1. diffusion of the pair of substitutional P and a vacancy on Si sites along the (131) twin boundary in C54 TiSi2, with a the shortest axis and c the longest: r²SCAN (remark: not checked against measurements) E_seg relative to the same defect in bulk TiSi₂ (negative = bound) -1.41 eV
2. diffusion of the interstitial O along the coincidence interface of C54 TiSi2(001) with Si-terminated 3C-SiC(111), surface unit cell ratio 3:7, rotation angle 10.7°, SiC strain 1.6% and 1%, axis convention a < b < c: r²SCAN (remark: this method missed its lab check; an idealized interface) E_seg relative to the same defect in bulk TiSi₂ (negative = bound) -2.46 eV